Formula & Space group & Theory & Alloy formation enthalpy from the Pm parent compounds Bi$_2$Sb$_2$STe$_5$ and Bi$_2$Sb$_2$SSe$_5$ [meV/atom] \\
\hline
Bi2Sb2STeSe4 & Pm, No. 6 & PBE+D3(BJ) & -5.705 \\